HoAl (Pbcm): calculated and measured properties

### Density
| source | value | notes |
|---|---|---|
| r2SCAN | 6.97 g/cm³ | calculated |
| PBE | 6.88 g/cm³ | calculated |
| experiment | 6.892 g/cm³ | X-ray density |

### Melting point
| source | value | notes |
|---|---|---|
| PET-OMat corrected by r²SCAN, by thermodynamic integration | 1474 K | calculated |
| experiment | 1115 °C, or 1388 K | incongruent (peritectic decomposition) |